Simulation summary

Compound & System & Method & DFT-MD volume of the crystalline solid at 1200 K [Å3/atom] \\
\hline
β-B2O3 & temperature: 1200, phases: crystal & DFT-r2SCAN & 7.70 \\